Simulation summary

GGA-PBEsol predicts that Sn substituting for Mo in WMo2TaN4 (space group P-6m2) (1 in 8) (remark: doubtful) has a ΔE_sub of 3.87 eV.

MACE-MPA-0 (machine-learned potential) predicts that NaLi3Sb2Nb2O12 (space group R3) has an atomic volume of 11.3 A^3/atom.

GGA-PBE gives the (110) surface of FeCo2Si (space group Fm-3m) (3.9 Å film) a vacuum work function of 4.75 eV.

HSE06@PBE gives the In₂GaP₃(112̄0) surface (space group P3m1, No. 156) (6.1-Å-thick slab) an ionization potential of 5.69 eV.

r²SCAN predicts that Ge substituting for Sn in chalcopyrite CdSnAs2 (space group I-42d) (1 in 8) has a calculated E_LUMO − E_HOMO of 0.000 eV.

HSE06 predicts that VPtSe₂Te₂ (space group Pm, No. 6) has a largest atomic spin magnetic moment of 1.444 Bohr magnetons.

LDA predicts that HfZrMo4 (space group F-43m) has a DOS within ~0.4 eV of EF of 0.604 states/eV per atom.

r²SCAN+rVV10 predicts that WSeTe (space group P6₃mc, No. 186) (remark: doubtful: it includes the strain energy of another functional's geometry) has an E_form of -0.30 eV/atom.

r²SCAN gives a film, in (100) orientation, of tin(IV) oxide (SnO₂) (with a thickness of about 12 Å) a calculated bandgap of 2.00 eV.

PET-MAD-S 1.6 (machine-learned potential) predicts that ordered Sc₀.₆In₀.₂Al₀.₂N (space group I4mm, No. 107) has a frequency of the lowest Γ-point optical mode (negative values denote imaginary frequencies) of -151.9 cm⁻¹.

optB88-vdW predicts that a neutral Ti vacancy (site 2 of 2) in HfWTi2O8 (space group Cmm2) (24-atom cell, from the pure elements) (remark: doubtful: it includes the strain energy of another functional's geometry) has an energy of formation of 4.15 eV.

GGA-PBEsol gives the ordered Sn₀.₄Ge₀.₆Se₀.₂Te₀.₈(010) surface (space group Cm, No. 8) (6.3-Å-thick slab) a γ_surf of 0.40 J/m2.

r²SCAN gives a substitutional Bi impurity at the Mo site (Bi_Mo) in ordered W₀.₅Mo₀.₅Te₂ (space group P3̄m1, No. 164) (x_Bi = 25%) (remark: doubtful) a net spin magnetisation per cell of 0.126 Bohr magnetons and a largest atomic spin magnetic moment of 0.038 Bohr magnetons.

GGA-PBE predicts that CuPt-type In₀.₅Al₀.₅P has an atomic volume of 23.5 A^3/atom.

LDA gives a neutral vacant Ni site (Va_Ni) in ε-trinickel nitride (24-atom supercell, Ni-rich conditions) (remark: doubtful: it includes the strain energy of another functional's geometry) an energy of formation of 1.36 eV.

GGA-PBE gives Si substituting for Sn in inverse spinel Zn2SnO4 (space group Imma) (1 in 4) a lattice parameter along the a axis of 6.030 angstrom, a unit-cell edge length b of 6.195 angstrom, a unit-cell edge length c of 8.719 angstrom, an avg. dopant–NN distance (6 neighbors) of 1.863 angstrom and a ΔV_atom/V_atom of -4.160 %.